DFT results

Formula  Space group  Theory  Remark  Formation energy [eV/atom]
TaWCN  R3m  PBE  doubtful: it includes the strain energy of another functional's geometry  -0.3
LaYFe2O6  P4/mmm  PBEsol  doubtful: it includes the strain energy of another functional's geometry  -2.6
titanium hafnium niobium silicide TiHf2NbSi4  Pmmm  RPBE  doubtful: it includes the strain energy of another functional's geometry  -0.4
intermetallic NbCu  P63/mmc  PW91  -  0.5
In3Al5As8  P3m1  PET-MAD-S 1.6 (machine-learned potential)  -  -0.5
ordered HgS0.25Se0.5Te0.25  Amm2  PET-OMAD-S (machine-learned potential)  -  -0.2
ordered MoSSe0.5Te0.5  P3m1  r²SCAN  doubtful: it includes the strain energy of another functional's geometry  -0.7
SiZr3O8  Pmm2  WC  doubtful: it includes the strain energy of another functional's geometry  -3.2